formula & case & method & remark & atomic spin population (Voronoi partitioning) [electrons] \\
\hline
baddeleyite-type hafnium oxide & defect pair of hafnium-site yttrium and an interstitial lithium atom, charge +1, spin 1/2, about C1 symmetry, nucleus: Hf with 7 O at 2.03 to 2.23 Å, 2.23 Å from the atom with the most spin & DD-PBE0 on HSE06 geometries & a lower, rearranged state exists & -0.011 \\